Simulation summary

At the r2SCAN-D4//ωB97X-D3(BJ) level, dissociative ionization of gas-phase InCl3(CO) by electron impact to give InCl2(CO)⁺ + Cl + 2e⁻ (remark: not checked against measurements) shows a thermodynamic energy threshold E_thr at 0 K of 11.47 eV.
At the B2GP-PLYP-D3(BJ)//ωB97X-D3(BJ) level, dissociative ionization of gas-phase RhF(OH) by electron impact to give Rh(OH)⁺ + F + 2e⁻ (remark: not checked against measurements; a ground state's spin is unsure) shows a thermodynamic energy threshold E_thr at 0 K of 12.74 eV.